Simulation summary

Task: estimate the BLYP result for Y3GaO6 (R3, No. 146) (remark: doubtful: it includes the strain energy of another functional's geometry).
Answer: energy of mixing from Ga2O3 and Y2O3 in the R-3c structure 56.96 meV/atom